Computed values

With optB88-vdW, we obtain for In$_3$O$_4$I in P4/mmm (lattice fixed to that of Bi$_3$O$_4$I) a DOS near E$_F$ (about ±0.2 eV) of 0.144 states/eV per atom.

Calculations on MgIn$_2$Se$_4$ in I$\bar{4}$2m with WC yield an enthalpy of formation of -0.7 eV/atom.

Calculations on Ag$_2$InSnSb$_2$ in R3m (uniaxial strain ∥ [0001]: -1.5%) with r2SCAN yield a mean transverse normal strain of 0.556 %.

With rVV10, we obtain for TiMnTe$_4$ in P$\bar{3}$m1 a bulk modulus of 33 GPa.

With r2SCANh, we obtain for VNIF$_3$ in P$\bar{1}$ a calculated E$_{gap}$ of 2.3 eV.

Calculations on Ba$_4$N$_2$HI in R$\bar{3}$m (uniaxial strain ∥ [0001]: +2.25%) with r2SCAN yield an ε(0) of 56.

Calculations on ZrTi$_2$Ni$_3$Si$_3$ in P3m1 ((0001)-plane biaxial strain: +3%, cell clamped out of plane) with PBEsol (remark: doubtful) yield an ε(0) of 29.

Calculations on Sr$_9$Te$_2$Se in C2/m with r2SCAN+SOC yield a DOS near E$_F$ (about ±0.4 eV) of 0.814 states/eV per atom.